| crystal | case | theory | C-H internuclear distance for the bond broken in going from reactants to products [Å] | C–H Mayer BO (bond cleaved in the reaction) | O–H distance (bond formed in the reaction) [Å] | MBO of the O–H bond that forms in the reaction |
|---|---|---|---|---|---|---|
| the product complex of the gas-phase abstraction Sb(N(CH3)2)3 + O → Sb(CH3NCH2)(N(CH3)2)2 + OH | triplet | ωB97X-D3(BJ) | 2.49 | 0.06 | 0.97 | 0.93 |